[PBEsol + transition-state theory with r2SCAN vibrations] orthorhombic Rh2Si (Pnma), Si excess of 0.2 at.% (remark: the same calculation in r2SCAN missed its lab check on diffusion in compounds; a lower path may exist): Arrhenius activation energy of the c-axis mass-transport diffusion coefficient of Rh (not the tracer coefficient) at 300 °C = 1.68 eV, log₁₀(Dc / cm² s⁻¹) for net Rh transport at 100 °C (non-tracer) = -27.9, log₁₀(Dc / cm² s⁻¹) for net Rh transport at 300 °C (non-tracer) = -19.9, log₁₀(Dc / cm² s⁻¹) for net Rh transport at 400 °C (non-tracer) = -17.7